First-principles data

crystal & space group & case & method & remark & result \\
\hline
amorphous indium-zinc oxide (2:1 In:Zn) & - & O atom (bonded to 2 In and 1 Zn; 2.88 Å from the defect) at interstitial H (charge -1; as a hydroxyl; nearest metals In at 2.4 Å, In at 2.6 Å, Zn at 2.7 Å, Zn at 2.7 Å and In at 2.8 Å) & LAK on r²SCAN geometries & such values missed their lab check; a learned potential made the glass; it may ionize in a larger cell; metals trap two of the electrons, and in HSE06 such forms are almost never as stable as charge +1 & C_Q (e²qQ/h) of ¹⁷O 3.31 MHz \\
ZrB2 & P6/mmm & dissolved Rh, rich limits set by the pure elements or spontaneous vacancies, ignoring other compounds & PBEsol on r²SCAN geometries & not checked against measurements; may not be converged with the cell's size; this route is in doubt & activation energy for interstitial diffusion at equilibrium under Zr-rich conditions, referenced to the most stable site 7.71 eV; activation energy for interstitial diffusion at equilibrium under B-rich conditions, referenced to the most stable site 8.86 eV \\
4H-SiC(0001), with one OH on each top Si atom & - & ordered monolayer of the silanetriol C12H12O3Si (O-H* + R-Si(OH)3 → O-Si(OH)2R* + H2O, R = biphenyl-4-yl), 4.88 molecules per nm², 2 per cell & optB88-vdW on rev-vdW-DF2 geometries & this kind of calculation missed its lab check; on the hexagonally stacked one of this polytype's two terraces; such changes were mostly too negative; the silanes aren't cross-linked; the uncoated slab has two close forms, which differ in work function; a packing that reacted further is lower, so the layer may not last & work function shift relative to the uncoated surface, from the vacuum potential step in the absence of band bending -0.59 eV \\
α-cristobalite SiO2(101) surface with 4.9 single silanol groups per nm² & - & O atom (in C12H21O5Ti; bonded to C and Ti; accepting an H bond from O; one of 2 alike) of the adsorbed product of the step O-Ti(C5Me5)(OMe)2* + O3 → O-Ti(OMe)2(C5Me5O3)* (earlier: Ti(C5Me5)(OMe)3 binds at O-H and loses OMe as MeOH), surface concentration Γ = 0.61 nm⁻² & r²SCAN on r²SCAN+rVV10 geometries & the product may have lower forms & Bader atomic charge q(O) in the electronic ground state -1.18 e; QTAIM charge of O in the presence of the core hole, including the hole's charge -0.72 e; number of electrons gained by the adsorbate on core-hole formation from Bader analysis, which overestimates the charge transfer 0.14; difference between the highest and lowest initial-state O 1s shifts of like atoms 0.08 eV \\
ferroelectric LiNbO3 & R3c & interstitial Cr & HSE06 & a lower state may be missing; less sure for a partly filled d or f shell; the host's gap is unsure; the guest may have taken a host atom's site; this method missed its lab check & (+3/+2) CTL below the CBM 0.79 eV \\
wurtzite GaN & No. 186 & Ca incorporated on the Ga sublattice neighboring Mn incorporated on the Ga sublattice, charge +1, spin 1, about Cs symmetry, nucleus: Ga with 4 N at 1.91 to 2.02 Å, 3.25 Å from the atom with the most spin, mean of 2 alike & DD-PBE0 on HSE06 geometries & the isotropic part lacks core polarization & ⁶⁹Ga isotropic hyperfine coupling 22.3 MHz; anisotropic part (A∥ − a_iso)/2 of the ⁶⁹Ga hyperfine interaction 2.31 MHz \\
InAl3P4 & No. 215 & Cl incorporated on the P sublattice, ordered alloy & HSE06 & - & nearest-neighbour Cl–Al distance, charge state +2 2.62 Å; distance of the Cl atom from the lattice site, charge +2 0.05 Å; nearest-neighbour Cl–Al distance, charge state 0 2.31 Å; distance of the Cl atom from the lattice site, charge 0 1.04 Å \\
an extra Au atom in organosilicate glass (SiCOH) with one methyl group to each Si & - & charge -1, Fermi level at mid-gap, mean over cells' lowest sites & r2SCAN & not checked against measurements; the glass is a bond-switching model & solution energy with bulk gold as the reference state 3.00 eV; solution energy relative to an isolated Au atom -0.43 eV \\
Ta(110) (clean surface) & - & surface Ta atom (bonded to 10 Ta, and to O of the adsorbate; 0.1 Å above the adsorbate-free surface's top heavy atom; one of 4 alike) beside reacted O2 (split into 2 × O (on Ta)), surface concentration Γ = 0.81 nm⁻² & r²SCAN on r²SCAN+rVV10 geometries & other products may be lower & Bader atomic charge q(Ta) in the electronic ground state 0.31 e; QTAIM charge of Ta in the presence of the core hole, including the hole's charge -0.35 e; difference between the highest and lowest initial-state Ta 4f7/2 shifts of like atoms 0.12 eV \\
CH2CNH adsorbed on the Co/Si-terminated CoSi2(110) surface & - & - & rev-vdW-DF2 & - & shortest C-Co distance (adsorbate C, surface Co) 2.19 Å; shortest C-Si distance (adsorbate C, surface Si) 1.87 Å; shortest N-Si distance (adsorbate N, surface Si) 1.83 Å; longest C-H bond length in the adsorbate 1.10 Å; carbon–carbon bond length in the adsorbate 1.41 Å; C-N bond length of the adsorbed species 1.35 Å \\
Al3Ir & P63/mmc & free-standing 1.16 nm thick (0001) film, 9 atomic layers, both faces Al-terminated and cut 1.32 Å above the next Al/Ir layer, 300 K, current along [11-20] & r2SCAN & not checked against measurements; magnetic here, unlike the bulk, perhaps spuriously & ballistic conductance per unit width 5.83 G₀/nm; ballistic conductance per unit cross-sectional area 0.389 ×10¹⁵ S/m²; area-normalized ballistic conductance relative to bulk 1.66; electrical conductivity normalized to the bulk value for the same constant relaxation time 2.06; majority-spin fraction of the ballistic conductance 67 % \\
hydroxyl-covered monoclinic ZrO2(-111) with a bridging OH density of 4.5 × 10¹⁴ cm⁻² & - & O atom (bonded to C, and to Zr of the surface) of intact adsorbed dicobalt hexacarbonyl tert-butylacetylene, surface concentration Γ = 0.75 nm⁻² & HSE06 ΔSCF on r²SCAN+rVV10 geometries & not checked against measurements; at best metastable, as a reacted form is lower; less sure, as electrons probably drifted into a level that the hole pulls down & core-level O 1s binding-energy shift (relative to O bonded to C in gaseous CCTBA) -0.70 eV \\
Rh interstitial in a-HfAl2O5 & - & charge q = -1, E_F − E_VBM = E_g/2, mean of the per-cell minimum-energy sites & r²SCAN+rVV10 on r²SCAN geometries & not checked against measurements; a learned potential made the glass; the glass settled further in some cells & solution energy with bulk rhodium as the reference state 3.26 eV; solution energy relative to an isolated Rh atom -2.53 eV \\
polar Pca2₁ Hf0.25Zr0.75O2 containing Mg on 6.25% of cation sites together with compensating O-site vacancies on 3.12% of O sites & - & fully relaxed at zero stress, one Zr23Hf7Mg2O62 special quasirandom structure, uniform switching path that exchanges the polar and spacer layers & r²SCAN+rVV10 & - & V_TS per cation 33.68 Å³; theoretical E_g (at the transition state) 4.23 eV \\
amorphous Ga-Zn oxide (Ga:Zn = 5:1) & - & O atom (bonded to 2 Ga and 1 Zn at 1.83 to 2.05 Å) (the higher in coupling of 2 such), defect-free, quenched sample 4 & r²SCAN with semicore states & such values missed their lab check; a learned potential made the glass & C_Q (e²qQ/h) of ¹⁷O 5.22 MHz \\
clean (10-10) surface of AlN & - & C atom (bonded to H and 2 C, and to N of the surface) of intact adsorbed Ru(EtCp)2, surface concentration Γ = 0.59 nm⁻² & r²SCAN on r²SCAN+rVV10 geometries & partly dissociated, with a bond stretched by over 18% & Bader atomic charge q(C) in the electronic ground state 0.36 e; QTAIM charge of C in the presence of the core hole, including the hole's charge -0.72 e; number of electrons gained by the adsorbate on core-hole formation from Bader analysis, which overestimates the charge transfer 0.66 \\
reaction Ta(N(CH3)2)4(NH3)* → Ta(N(CH3)2)4(NH2)* + H* on N-terminated ε-TaN(10-11) & - & - & harmonic transition-state theory on r²SCAN+rVV10//rev-vdW-DF2 & the same calculation in rev-vdW-DF2 missed its lab check on barriers & log10 of the forward rate constant in s⁻¹ at 200 °C 9.6; log10 of the forward rate constant in s⁻¹ at 300 °C 10.2; log10 of the forward rate constant in s⁻¹ at 400 °C 10.7; 300 °C reverse rate constant per site at unit coverages, log10(k/s⁻¹) -7.0 \\
metal–ferroelectric–metal stack (P4mm KNbO3 (001) film, IrAl (001) electrodes with Ir termination, short-circuited) & - & 16 cation planes thick, ending in NbO2 below and KO above, CsCl-type IrAl strained to fit the film, abrupt single-domain model, polarized toward the top interface, reached by spontaneous reversal from the opposite polarity, planes counted from the interface that the polarization points away from & r²SCAN+rVV10 & not checked against measurements; the electrode is strained by up to 6.1% & out-of-plane polar cation–anion displacement δ_z in cation plane 13 0.14 Å; out-of-plane polar cation–anion displacement δ_z in cation plane 14 0.06 Å; out-of-plane polar cation–anion displacement δ_z in cation plane 15 0.16 Å; out-of-plane polar cation–anion displacement δ_z in cation plane 16 -0.26 Å \\
amorphous indium-gallium oxide (1:2 In:Ga) & - & O atom (bonded to 2 Ga at 1.77 to 1.78 Å), melt-quench model no. 6, without defects & r²SCAN with semicore states & such values missed their lab check; a learned potential made the glass & C_Q (e²qQ/h) of ¹⁷O -6.67 MHz \\
monoclinic HfO2 & P21/c & S on O's site next to Zr on Hf's site, charge -1, spin 1/2, on the O site with 3 Hf at a mean 2.08 Å, about C1 symmetry, nucleus: Hf with 7 O at 2.05 to 2.25 Å, 3.49 Å from the atom with the most spin & PBEsol on HSE06 geometries & - & local spin population from Voronoi analysis 0.017 electrons \\
surface step Al(C2H5)(CH3)* → Al(C2H5)* + CH3* on Al-terminated ZrAl3(110) with the D0₂₃ structure & - & - & rev-vdW-DF2 & this method puts whole depositions too far uphill & reaction energy relative to isolated adsorbed species, without coadsorbate interactions -0.17 eV \\
tetragonal SrTiO3 & - & Ir incorporated on the Ti sublattice, charge +2, spin 3/2, about C1 symmetry, nucleus: O with 2 Ti at 1.91 to 2.01 Å and 2 Sr at 2.70 to 2.72 Å, 4.31 Å from the atom with the most spin, mean of 6 alike & r²SCAN on HSE06 geometries & some of the distortion may be the host's own & oxygen-17 quadrupole coupling constant (QCC) -0.81 MHz; local spin population from Voronoi analysis 0.009 electrons \\
Al3Sc & No. 221 & random substitution of scandium by niobium, 48% of Sc sites, equivalent to 12.0 per 100 total lattice sites & r²SCAN on PBEsol geometries & - & approximate percentage of the projected density of states at E_F on Sc atoms 26 %; approximate percentage of the projected density of states at E_F on Al atoms 20 %; approximate percentage of the projected density of states at E_F on Nb atoms 53 % \\
Ti & No. 194 & vacancy-mediated migration of Ni, replacing titanium, with a titanium-site vacancy as its partner & RPBE on r²SCAN geometries & not checked against measurements; a lower path may be missing & E_m in the (001) plane 0.70 eV; highest saddle-point energy for solute jumps, relative to the most stable solute–vacancy pair 0.70 eV \\